{"formula": "reaction Si2H6* → 2 SiH3* on Si-terminated PtSi(011) (axes b < a < c) precovered with 3.8 CH3 per nm²", "case": "supercell area of 1.58 nm²", "xc": "harmonic transition-state theory on rev-vdW-DF2", "remark": "this method missed its lab check on clean surfaces' barriers", "log10 of the forward rate constant in s⁻¹ (200 °C)": 5.2, "log10 of the forward rate constant in s⁻¹ (300 °C)": 6.4, "log10 of the forward rate constant in s⁻¹ (400 °C)": 7.2, "log10 of the backward rate constant in s⁻¹ (300 °C, per site at unit coverages)": -5.2, "log10 of the reaction probability per collision from the gas (300 °C, if the layer doesn't block it)": -5.2}
{"formula": "alpha-Al2O3", "sg": "R-3c, No. 167", "case": "complex formed by interstitial hydrogen and gallium replacing aluminum (H(i)–Ga(Al)), charge 0, spin 1/2, about C3 symmetry, nucleus: Al with 6 O at 1.85 to 1.98 Å, 3.67 Å from the atom with the most spin, mean of 3 alike, the lower in isotropic coupling's size of 2 such", "xc": "PBEsol on HSE06 geometries", "remark": "this charge is never the stable one", "quadrupole coupling eQVzz/h of ²⁷Al [MHz]": 2.07, "net spin on the atom (in its Voronoi cell) [electrons]": 0.002}
{"formula": "the reaction AlH3(N(CH3)3)* → AlH3* + N(CH3)3* on Al-terminated Al3Ta(110) precovered with 17.9 Ta per nm²", "case": "1.4 nm² cell", "xc": "optB88-vdW//rev-vdW-DF2", "remark": "the same calculation in rev-vdW-DF2 missed its lab check on clean surfaces' barriers; a bond is so stretched that an adsorbate may be little more than its pieces; an adsorbed state may be short-lived; it may split as it lands; further bonds break past the saddle", "activation barrier from the adsorbed reactant [eV]": 0.91}
{"formula": "cubic BaSnO3", "sg": "Pm-3m, No. 221", "case": "cubic perovskite, ideal tensile test along [111], cell free to relax under zero stress in the other components", "xc": "r2SCAN meta-GGA", "remark": "past the first instability in r2SCAN", "strain energy (at 12.5% tensile strain) [meV/atom]": 144.5, "strain energy (at 15% tensile strain) [meV/atom]": 199.7, "strain energy (at 17.5% tensile strain) [meV/atom]": 261.0, "strain energy (at 20% tensile strain) [meV/atom]": 327.5, "strain energy (at 22.5% tensile strain) [meV/atom]": 398.1, "strain energy (at 25% tensile strain) [meV/atom]": 471.8}
{"formula": "non-crystalline In–Ga–Zn oxide with [In]:[Ga]:[Zn] = 2:1:1", "case": "In atom (bonded to 5 O; to 6 O without the defect; 3.70 Å from the defect) at an O vacancy holding two H (charge +2; as one H on metal and a hydroxyl; the missing O was bonded to 1 In, 2 Ga and 1 Zn; nearest metals Ga at 1.7 Å, Zn at 2.0 Å, In at 2.2 Å, Ga at 2.9 Å and In at 3.8 Å)", "xc": "r2SCAN meta-GGA", "remark": "such values missed their lab check, which had only other elements; a learned potential made the glass", "quadrupole coupling C_Q of ¹¹⁵In [MHz]": 243, "field-gradient asymmetry η": 0.87}
{"formula": "indium gallium oxide (amorphous, 1 In per 1 Ga)", "case": "In atom (bonded to 6 O at 2.16 to 2.24 Å), pristine structure from quench run 6", "xc": "HSE06 on r2SCAN geometries", "remark": "such values missed their lab check, which had only other elements; a learned potential made the glass; the sign means little, as η is near 1", "quadrupole coupling C_Q of ¹¹⁵In [MHz]": -88}
{"formula": "TS of the protolysis ReF6(g) + (CH3)3CNH2(g) → Re((CH3)3CNH)F5(g) + HF(g)", "case": "doublet reaction channel", "xc": "ωB97X-D3(BJ)", "H-F distance (forming bond) [Å]": 1.07, "H-F Mayer bond order (forming bond)": 0.61}
{"formula": "polar orthorhombic (Pca21) HfO2 with Sc on 6.25% of the cation sites and compensating vacancies on 1.56% of the O sites", "case": "-1% biaxially strained (111) film, disorder represented by a single Hf30Sc2O63 SQS, concerted polarization flip, polar and spacer layers exchanging roles", "xc": "HSE06 on r2SCAN+rVV10 geometries", "remark": "not checked against measurements", "switching barrier [meV per formula unit]": 65.1}
{"formula": "layered hexagonal (held flat) BeO with Zn on 50% of the cation sites", "case": "stress-free, one quasi-random Be24Zn24O48 cell", "xc": "HSE06 on r2SCAN+rVV10 geometries", "remark": "not checked against measurements", "energy relative to the wurtzite phase [meV per formula unit]": 230.9}
{"formula": "N3≡Ga• dangling bond near the SiO2/Al0.25Ga0.75N polar-face interfaces", "case": "0.6 Å into the Al0.25Ga0.75N from interface 1, the metal face, (0001), of Al0.25Ga0.75N against SiO2, total charge 0, reaction: among the atoms of Ga-H + HCl, a step that breaks Ga-O, Ga-H and Cl-H and forms Al-Cl and H-H", "xc": "RPBE", "remark": "one path at one site in one model; a more direct path may be much lower; an end point may not be fully relaxed; may include a change elsewhere in the stack; more than one step, with one saddle converged; not checked against measurements", "energy of the transition state relative to the neutral passivated site alone and HCl in the gas [eV]": 1.74}
{"formula": "c-Si", "case": "complex formed by interstitial cobalt and a substitutional tin dopant (Co(i)–Sn(Si)), charge +1, spin 1, about C2v symmetry, nucleus: Sn with 4 Si at 2.52 to 2.57 Å and 1 Co at 2.85 Å, part of the defect, 2.85 Å from the atom with the most spin", "xc": "HSE06 hybrid DFT", "net spin on the atom (in its Voronoi cell) [electrons]": -0.014, "net s spin on the atom (in its PAW sphere) [electrons]": 0.001, "net p spin on the atom (in its PAW sphere) [electrons]": -0.012, "net d spin on the atom (in its PAW sphere) [electrons]": 0.003, "net f spin on the atom (in its PAW sphere) [electrons]": 0.001}
{"formula": "monoclinic HfO2", "case": "complex formed by interstitial copper and aluminum replacing hafnium (Cu(i)–Al(Hf)), charge -1, spin 1/2, about C1 symmetry, nucleus: O with 1 Al at 1.89 Å, 1 Cu at 1.95 Å and 2 Hf at 2.12 to 2.16 Å, 1.95 Å from the atom with the most spin", "xc": "HSE06 hybrid DFT", "remark": "this charge is never the stable one", "principal ¹⁷O hyperfine value (smallest in size) [MHz]": -12.8, "principal ¹⁷O hyperfine value (middle in size) [MHz]": -13.1, "principal ¹⁷O hyperfine value (largest in size) [MHz]": -44.2, "core-polarization part of the isotropic ¹⁷O hyperfine coupling [MHz]": 8.30}